Q: What does DD-r²SCAN give for indium-site aluminum (AlIn) in bixbyite indium sesquioxide (In site surrounded by 6 O atoms averaging 2.19 Å away, m_tot(q = +1) = 1 μB, m_tot(q = 0) = 0 μB, q = 0 not in its ground-state configuration) (remark: from an extrapolated curve; such values missed their lab check)?
A: The E(q = +1, R_eq of q = 0) − E(q = +1, R_eq of q = +1) is 1.11 eV and the mean number of phonons emitted (Huang–Rhys factor) on relaxing in charge state +1 from the charge 0 geometry is 32.

Task: estimate the hybrid DFT (HSE06) result for oxygen-site carbon (CO) in baddeleyite-type hafnium dioxide (at the O site with 3 Hf neighbors (average distance 2.08 Å), spin moment 1 μB in the +5 charge state and 0 μB in the +4 charge state) (remark: it has rearranged away from the named sites; one charge is never the lowest (negative U); from an extrapolated curve; such values missed their lab check).
Answer: E(q = +5, R_eq of q = +4) − E(q = +5, R_eq of q = +5) 2.51 eV

Q: What does hybrid DFT (HSE06) give for interstitial tantalum (Ta_i) in 4H-carborundum (spin-polarized, total moment 1 μB at charge state +2 and 0 μB at charge state +1) (remark: such values missed their lab check)?
A: The E(q = +2, R_eq of q = +1) − E(q = +2, R_eq of q = +2) is 0.32 eV, the mean number of phonons emitted (Huang–Rhys factor) on relaxing in charge state +2 from the charge +1 geometry is 7.6, the ħΩ (charge +2, +2/+1 configuration coordinate) is 34 meV, the E(q = +1, R_eq of q = +2) − E(q = +1, R_eq of q = +1) is 0.32 eV, the mean number of phonons emitted (Huang–Rhys factor) on relaxing in charge state +1 from the charge +2 geometry is 7.4 and the ħΩ (charge +1, +2/+1 configuration coordinate) is 35 meV.

Q: What does HISS give for gallium-site platinum (PtGa) in gallium monoarsenide (GaAs) (spin-polarized, total moment 0 μB at charge state -1 and 1 μB at charge state -2) (remark: the spin is unsure; a lower electronic state was found; such values missed their lab check)?
A: The E(q = -1, R_eq of q = -2) − E(q = -1, R_eq of q = -1) is 0.29 eV, the mean number of phonons emitted (Huang–Rhys factor) on relaxing in charge state -1 from the charge -2 geometry is 26, the ħΩ (charge -1, -1/-2 configuration coordinate) is 11 meV, the E(q = -2, R_eq of q = -1) − E(q = -2, R_eq of q = -2) is 0.20 eV, the mean number of phonons emitted (Huang–Rhys factor) on relaxing in charge state -2 from the charge -1 geometry is 23 and the ħΩ (charge -2, -1/-2 configuration coordinate) is 9 meV.